compound; space group; method; calculated bandgap [eV]
Fe3Co4Pt3; P3m1; HSEsol; 0.00